ZrScP$_2$ in Fd-3m; BLYP (remark: doubtful: it includes the strain energy of another functional's geometry); formation energy from the elements: -1.47 eV per atom
Al$_4$CoCu$_2$ in P4/mmm; r²SCAN; formation energy from the elements: -0.28 eV per atom
IrRu$_7$ in P4/mmm; LDA (remark: doubtful: it includes the strain energy of another functional's geometry); formation energy from the elements: 0.56 eV per atom
AlKSeTe in P2$_1$; LAK (remark: doubtful: it includes the strain energy of another functional's geometry); formation energy from the elements: -1.06 eV per atom
ReCs$_2$Cl$_6$ in Fm-3m; HSE06; formation energy from the elements: -1.49 eV per atom
RuCo4NiTi2 in R-3m; PET-OMat-S (machine-learned potential); formation energy from the elements: -0.14 eV per atom
GaCo$_2$Nb$_2$As in I-42d; SCAN (remark: doubtful: it includes the strain energy of another functional's geometry); formation energy from the elements: -0.58 eV per atom
Pb$_2$Si$_6$C$_7$Ge in R3m; PBEsol; formation energy from the elements: 0.50 eV per atom
Hg6SSeTe4 in P3m1; MACE-MPA-0 (machine-learned potential); formation energy from the elements: -0.16 eV per atom
TaAuAgLiTe$_4$ in P222; HSE06 (remark: doubtful: it includes the strain energy of another functional's geometry); formation energy from the elements: -0.49 eV per atom
Ni4AuIn in C2/m; MACE-MPA-0 (machine-learned potential); formation energy from the elements: 0.01 eV per atom
Cu$_4$Sc$_3$ in I4/mmm; rev-vdW-DF2 (remark: doubtful: it includes the strain energy of another functional's geometry); formation energy from the elements: -0.21 eV per atom